Simulation summary

With r²SCAN, we obtain for a (001)-oriented surface of TiTaN (#129) (remark: on (001), next to Ti) a CO2 dissociation barrier starting from the gas-phase molecule at the r2SCAN level of 0.176 eV, a r2SCAN activation energy for dissociation of adsorbed CO2 of 0.63 eV, a transition-state (TS) energy for CO2 splitting at the r2SCAN level of 0.18 eV and a r2SCAN energy of CO2 fragments coadsorbed on neighboring sites of -0.37 eV.
Calculations on the (001) surface of MgPd2Sn2 (Pmmn) with r²SCAN (remark: on the MgSn side of (001), nearest to Mg) yield a CO2 dissociation barrier starting from the gas-phase molecule at the r2SCAN level of 0.68 eV, a r2SCAN activation energy for dissociation of adsorbed CO2 of 1.69 eV, a transition-state (TS) energy for CO2 splitting at the r2SCAN level of 0.68 eV and a r2SCAN energy of CO2 fragments coadsorbed on neighboring sites of 0.32 eV.
Calculations on a (100)-oriented surface of ZrNi4Sn (#216) with r²SCAN (remark: on (100), with the saddle 0.71 eV below the gas) yield a CO2 dissociation barrier starting from the gas-phase molecule at the r2SCAN level of 0.00 eV.
With r²SCAN, we obtain for a (112)-oriented surface of ScNiGa5 (#123) (remark: on (112), C next to Ga, O to Sc) a CO2 dissociation barrier starting from the gas-phase molecule at the r2SCAN level of 0.15 eV.
Calculations on the (111) surface of Ni (Fm-3m) with r²SCAN (remark: on (111)) yield a CO2 dissociation barrier starting from the gas-phase molecule at the r2SCAN level of 0.407 eV, a transition-state (TS) energy for CO2 splitting at the r2SCAN level of 0.41 eV and a r2SCAN energy of CO2 fragments coadsorbed on neighboring sites of -0.79 eV.
Calculations on a (112)-oriented surface of LaNi2As2 (#129) with r²SCAN (remark: on (112), with the saddle 0.01 eV below the gas) yield a CO2 dissociation barrier starting from the gas-phase molecule at the r2SCAN level of 0.00 eV.
Calculations on a (20-21)-oriented surface of ScNi6Ge4 (#187) with r²SCAN (remark: on the NiGe side of (20−21), with the saddle 1.08 eV below the gas) yield a CO2 dissociation barrier starting from the gas-phase molecule at the r2SCAN level of 0.00 eV.
Calculations on the (210) surface of BaPtAs (P213) with r²SCAN (remark: on (210), with the saddle 0.07 eV below the gas) yield a CO2 dissociation barrier starting from the gas-phase molecule at the r2SCAN level of 0.00 eV.
With r²SCAN, we obtain for a (11-20)-oriented surface of NbW4 (#166) (remark: on (11−20), with the saddle 1.56 eV below the gas) a CO2 dissociation barrier starting from the gas-phase molecule at the r2SCAN level of 0.00 eV.
With r²SCAN, we obtain for a (100)-oriented surface of Ho2MgGe2 (#127) (remark: on (100)) a CO2 dissociation barrier starting from the gas-phase molecule at the r2SCAN level of 0.00 eV.
Calculations on the (10-12) surface of CePdAs (P63/mmc) with r²SCAN (remark: on (10−12), with the saddle 0.87 eV below the gas) yield a CO2 dissociation barrier starting from the gas-phase molecule at the r2SCAN level of 0.00 eV.
With r²SCAN, we obtain for a (110)-oriented surface of Li2AgSn (#216) (remark: on (110), nearest to Li) a CO2 dissociation barrier starting from the gas-phase molecule at the r2SCAN level of 0.18 eV, a r2SCAN activation energy for dissociation of adsorbed CO2 of 1.76 eV and a transition-state (TS) energy for CO2 splitting at the r2SCAN level of 0.18 eV.
With r²SCAN, we obtain for the (10-14) surface of BaInSn (P63/mmc) (remark: on (10−14), with the saddle 0.05 eV below the gas) a CO2 dissociation barrier starting from the gas-phase molecule at the r2SCAN level of 0.00 eV.